DFT results

formula & symmetry & functional & net magnetic moment μ [μ_B/atom] \\
\hline
CrF3·3H2O & R3m & r²SCAN+U+rVV10 & 0.23 \\
Ga3V7 & C2/m & r²SCAN & 0.00 \\